Calculated properties

## CdCrSe2(11-20) slab in No. 160, 8.3 Å film
DFT (PBEsol) results
mean distance to the nearest neighbour: 2.494 Å
distance between the film's outermost nuclei: 6.476 Å
shortest distance between two atoms: 2.405 Å

## HfSnSe3Te in No. 8, 2D sheet, 2 layers
PBE+D3(BJ) results
mean distance to the nearest neighbour: 2.719 Å
height between the outermost atoms: 9.800 Å
mean spacing of the layers: 6.316 Å

## CoCuAl2(110) slab in No. 123, 4.0 Å film
DFT (PBEsol) results
mean distance to the nearest neighbour: 2.480 Å
distance between the film's outermost nuclei: 2.098 Å
shortest distance between two atoms: 2.455 Å

## MoB4(110) slab in No. 71, 15.2 Å film
DFT (PBEsol) results
mean distance to the nearest neighbour: 1.839 Å
distance between the film's outermost nuclei: 13.23 Å
shortest distance between two atoms: 1.675 Å

## RuCoGeSi, (100) surface slab, about 14 Å thick (on the ordered crystal's own axes), with Pd for the outermost Ge
DFT (PBEsol) results
mean distance to the nearest neighbour: 2.338 Å
height between the outermost atoms: 12.73 Å
distance from a replaced site to the nearest atom of the rest of the film: 2.472 Å

## thortveitite-type Mg2As2O7(110) slab, 15.5 Å film
DFT (PBE) results
mean distance to the nearest neighbour: 1.776 Å
distance between the film's outermost nuclei: 14.83 Å
shortest distance between two atoms: 1.699 Å

## wurtzite GaAs(10-10) slab in No. 186, 7.0 Å film
DFT (PBE) results
mean distance to the nearest neighbour: 2.450 Å
distance between the film's outermost nuclei: 5.264 Å
shortest distance between two atoms: 2.412 Å

## HfZrC2(10-10) slab in No. 166, 3.8 Å film
DFT (PBEsol) results
mean distance to the nearest neighbour: 2.161 Å
distance between the film's outermost nuclei: 2.322 Å
shortest distance between two atoms: 2.131 Å

## MgZnBr4 in No. 12, 2D sheet, 2 layers
PBE+D3(BJ) results
mean distance to the nearest neighbour: 2.641 Å
height between the outermost atoms: 9.331 Å
mean spacing of the layers: 6.301 Å

## TiGeSb(100) slab in No. 129, 3.7 Å film
DFT (PBEsol) results
mean distance to the nearest neighbour: 2.618 Å
distance between the film's outermost nuclei: 2.127 Å
shortest distance between two atoms: 2.536 Å

## Bi2Sb4Se9, 2D sheet
DFT (PBEsol) results
mean distance to the nearest neighbour: 2.822 Å
height between the outermost atoms: 6.891 Å
lattice constant a: 6.998 Å
lattice constant b: 12.12 Å
mean distance from Bi to its 6 nearest neighbours: 2.945 Å
mean distance from Sb to its 6 nearest neighbours: 2.880 Å

## Pd3In(111) slab in No. 221, 9.1 Å film
DFT-LDA results
mean distance to the nearest neighbour: 2.744 Å
distance between the film's outermost nuclei: 6.902 Å
shortest distance between two atoms: 2.737 Å